Calculated properties

In2GaAl3P6 (space group Pm), Ge substituting for In (site 2 of 2), 1 in 4 by r2SCAN+D3(BJ) => ΔE_sub 1.39 eV